DFT results

HSE06 run on tetragonal Mg2ZnS3 in I-4m2 finished: cell volume per atom = 21.8 Å³/atom
r2SCAN run on monoclinic BaIn4Se7 in Pc finished: rigidity modulus = 10 GPa, Young's modulus of elasticity = 27 GPa